First-principles data

- Cd2SnGeAs4(001) surface (I-4, tetragonal), outermost layer a half layer of CdGe, subsurface 2 As: r²SCAN+rVV10 average surface formation energy 0.87 J m⁻², average of the principal surface stresses (mean of both faces, tension positive) 0.6 N/m
- Mg4P6N12Se(100) surface (I-43m, cubic), outermost layer a half layer of P, subsurface 2 Mg, from the bulk band edges: HSE06 conduction band minimum below the vacuum level 0.53 eV